First-principles data

With ωB97M-V//ωB97X-D3(BJ), we obtain for gaseous Mn(CO)(OH2) (name: aqua(carbonyl)manganese) (remark: not checked against measurements; spin-contaminated; a ground state's spin is unsure) an adiabatic electron affinity (anion is a weakly bound complex of fragments) of 0.76 eV. Calculations on the aqueous conversion of [MoO3(C6H5O)(OH)]²⁻ (distorted trigonal bipyramidal, singlet, ligand bound by 1 phenolic O) to [MoO3(C6H5O)(OH)]²⁻ (trigonal bipyramidal, singlet, ligand bound by 1 phenolic O) (ligand, in any protonation state: phenolate) with r2SCAN-D4/SMD//B3LYP-D4 with no outer waters (remark: not checked against measurements) yield a standard-state Gibbs free energy change (25 °C) of 16.4 kJ/mol. With HSE06 ΔSCF on r2SCAN+rVV10 geometries, we obtain for a C atom (in C4H11NSi; bonded to 3 H and N) of the adsorbed product of the step O-SiMe2(NMe2)* + H → O-SiMe2(NMeCH2)* + H2 (earlier: SiMe2(NMe2)2 binds at O-H and loses NMe2 as HNMe2) on α-cristobalite SiO₂(101) surface with 4.9 single silanol groups per nm² (surface coverage 0.61 nm⁻²) (remark: not checked against measurements; the product may have lower forms) a change in C 1s binding energy from that of C bonded to one N and 3 H in bis(dimethylamino)dimethylsilane vapour of 0.23 eV. Calculations on an O vacancy near the amorphous SiO₂/β-Ga₂O₃(-201) interface (3.1 Å from interface 2 in a-SiO₂, coordinated by 2 Si) with r2SCAN (remark: one site in one model; shallow levels aren't counted; includes a wider rearrangement of the stack; its rebonding leaves an atom further out short of a bond) yield a stable defect charge with Fermi energy at the valence band top of β-Ga₂O₃ of 2 e and a stable defect charge with Fermi energy at the conduction band bottom of β-Ga₂O₃ of 0.00 e. With HSE06//r2SCAN+rVV10, we obtain for the reaction H(surface) + HI(g) → I(surface) + H2(g) on H-covered 4H-SiC(000-1) face (H:C = 1:1 in the top layer) after 1.0 H per nm² are replaced by I (0.98 nm² surface cell) (remark: r2SCAN+rVV10 missed its lab check on metals; on the hexagonally stacked one of this polytype's two terraces) a mean ΔE_rxn from zero up to this coverage of 0.60 eV. With r2SCAN, we obtain for the P6₃mc phase of ZnO with 1.39% of its oxygen atoms replaced by hydrogen (5.9×10²⁰ cm⁻³) (neutral dopants on a regular lattice, r2SCAN cell of the dopant-free crystal, SOC off) (remark: not checked against measurements) a free-electron-to-donor ratio n/N_D of 1. Calculations on an O atom (bonded to 4 In at 2.17 to 2.30 Å) in amorphous In2O3 (defect-free, quenched sample 5) with r2SCAN (remark: such values missed their lab check; a learned potential made the glass) yield a ¹⁷O quadrupolar coupling constant C_Q of 2.00 MHz and an asymmetry η_Q of the quadrupole coupling tensor of 0.58. With RPBE//rev-vdW-DF2, we obtain for the dissociation of adsorbed Rh(CH₂CHCH₂)₃ into adsorbed Rh(CH₂CHCH₂)₂(CH₂CHCH) and H on CO-precovered Rh(211) (7.3 CO per nm²) (surface cell area 1.78 nm²) (remark: the barrier may be too high, as the path starts above the reactants' lowest state; it binds differently on the clean surface) a ΔΔE_TS (covered − clean, each vs. gas phase) of 3.96 eV. Calculations on a Si atom (bonded to 4 O) of intact adsorbed Si(OMe)4 on clean Cu(111) surface (surface coverage 1.14 nm⁻²) with PBEsol ΔSCF on r2SCAN+rVV10 geometries (remark: not checked against measurements; the hole is probably overscreened in this small cell) yield a core-level Si 2p3/2 binding-energy shift (relative to Si bonded to 4 O in gaseous Si(OMe)4, after adding the adsorbate-free surface's work function) of 0.03 eV. Calculations on vacancy-mediated calcium diffusion in TiSi₂ (#63) (Si-site substitution plus Si vacancy, a < c < b cell convention) with RPBE on r2SCAN geometries (remark: not checked against measurements; activation energies built on it missed their lab check) yield an E_m along [100] of 1.74 eV, an upper bound on E_m for in-plane migration in (010) of 1.86 eV, an upper bound on the barrier to 3D long-range migration, E_m of 3.05 eV and a maximum saddle-point energy of the dopant-moving jumps, with the lowest dopant–vacancy pair as zero of 1.74 eV. With RPBE//rev-vdW-DF2, we obtain for the reaction TaCp(NH)* → TaCpN* + H* on N-terminated ε-TaN(10-11) (remark: the barrier may be too low, as DFT didn't follow the whole path) a forward barrier E_a,fwd, referenced to the adsorbed reactant of 0.69 eV. With r2SCAN, we obtain for the recoil ejection of MgF from the surface of MgO(100) slab, bare before O was replaced by 2 F at 5.7 per nm² (kick along the outward surface normal applied to MgF as a unit, bridging ligands included, 1 Mg-O, 3 Mg-F and 2 F-Mg surface bonds, Mg 0.16 Å beneath the topmost atom, 1.41 nm² supercell, T = 0 K) a length of the Mg-O bond anchoring it to the surface prior to recoil of 1.97 Å, a mean length of its Mg-F bonds to the surface before the kick of 1.95 Å, a mean length of its F-Mg bonds to the surface before the kick of 2.08 Å, an initial Mg-F bond length within the group of 1.94 Å, a sum of Bader charges over the group's atoms prior to recoil of 0.82 e and an initial Bader charge of the Mg recoil atom of 1.69 e. With HSE06 on r2SCAN geometries, we obtain for an O atom (bonded to 3 Ga; 2.66 Å from the defect) at an O vacancy holding two H (charge +2; as one H on metal and a hydroxyl; the missing O was bonded to 2 Ga and 1 Zn; nearest metals Ga at 1.8 Å, Ga at 2.1 Å, Zn at 2.5 Å, Ga at 2.9 Å and Ga at 3.1 Å) in amorphous Ga-Zn oxide (Ga:Zn = 5:1) (remark: such values missed their lab check; a learned potential made the glass) a ¹⁷O quadrupolar coupling constant C_Q of 5.60 MHz. Calculations on the TiN/o-Hf₀.₅Zr₀.₅O₂/TiN stack in short circuit ((001)-oriented Pca2_1 film, Ti-terminated (111) electrodes) (N = 8 cation planes, ordered alloy, strained rock-salt TiN fitted to the film, atomically sharp single-domain model, polarization referenced to cubic fluorite, Mo replacing the electrode metal in the plane touching the top interface, polarization directed away from the top interface) with PBEsol on r2SCAN+rVV10 geometries (remark: the same calculation in HSE06 missed its lab check; the film became distorted at an interface) yield an electron injection barrier at the electrode from which the polarization points away of 1.15 eV, a φ_Bn at the interface where P points from the film into the electrode of 0.31 eV, a p-type SBH (polarization away from the interface) of 2.85 eV and a Schottky barrier for holes Φ_Bp (P toward the contact) of 3.69 eV. With PBEsol on r2SCAN+rVV10 geometries, we obtain for perovskite SrHfO3 with 4 Sn for Hf in 8 formula units (one quasi-random cell, stress-free, space group P-1, pseudocubic axes a ≤ b ≤ c) (remark: not checked against measurements) an avg. Sn Born effective charge (BEC, aa component) of 4.40 e, a mean Born effective charge Z*_bb of Sn of 4.38 e, a mean cc component of the Born effective charge tensor of Sn of 4.40 e, an avg. O Born effective charge (BEC, aa component) of -2.49 e, a mean Born effective charge Z*_bb of O of -2.51 e and a mean cc component of the Born effective charge tensor of O of -2.50 e. Calculations on a gold–iron defect pair (Au_Si–Feᵢ) in c-Si (charge +1, spin 1, about Cs symmetry, nucleus: Au with 4 Si at 2.33 to 2.49 Å and 1 Fe at 2.59 Å, part of the defect, 2.59 Å from the atom with the most spin) with HSE06 (remark: may be spin-contaminated) yield an atomic spin population (Voronoi partitioning) of -0.189 electrons, a s-projected spin magnetization within the atom's PAW sphere of 0.004 electrons, a p-projected spin magnetization within the atom's PAW sphere of -0.079 electrons and a d-orbital spin population in the atom's PAW sphere of -0.063 electrons.